Calculated properties

Crystal & Symmetry & Case & Theory & Result \\
\hline
Hf5Co4Ni & P4/mmm & - & DFT-PBEsol & lattice constant a 3.104 Å; lattice constant c 15.66 Å \\
Sn$_{3}$HfO$_{8}$ & C2/m & nitrogen dopant on an oxygen site (NO) (site 3 of 3), on 1 of 16 sublattice sites & DFT (LDA) & net spin moment of the cell 1 μB; largest spin moment on one atom 0.652 μB \\
Cd$_{2}$Pb$_{2}$SeS$_{3}$ & I4/mmm & - & MACE-MPA-0 (machine-learned potential) & formation energy -0.5 eV/atom \\
(0 0 1) AlScO$_{3}$ surface & C2/m & 17.3 Å thick & DFT-PBEsol & calculated smallest direct gap 3.339 eV \\
ordered Sc$_{0.5}$In$_{0.5}$N & P3m1 & - & PET-MAD-S 1.6 (machine-learned potential) & formation energy -1.0 eV/atom \\
CoPtSi4 & R-3m & - & DFT-PBE & volume 15 Å³/atom \\
CuPt-ordered In$_{0.5}$Ga$_{0.5}$Sb & - & - & SevenNet-l3i5 (machine-learned potential) & volume 33 Å³/atom \\
(0 0 1) ordered Si$_{0.5}$Ge$_{0.5}$ surface & C2/c & slab thickness 4.8 Å, H-passivated & r²SCAN+rVV10 & electron affinity 2.9 eV \\
NiRuGeSi & P2$_{1}$ & - & DFT-PBE & calculated band gap 0.0 eV \\
ordered Sn$_{0.125}$Si$_{0.875}$ & P$\bar{4}$3m & - & DFT-PBE & transverse speed of sound in a polycrystal 4.256 km/s; elastic Debye temperature 499.8 K \\
(0 1 0) VScSi$_{2}$ surface & Pmc2$_{1}$ & 15.1 Å thick & DFT-PBEsol & mean distance to the nearest neighbour 2.468 Å; distance between the film's outermost nuclei 14.14 Å; shortest distance between two atoms 2.347 Å \\
Ni$_{4}$W & I4/m & - & MACE-MPA-0 (machine-learned potential) & formation energy -0.1 eV/atom \\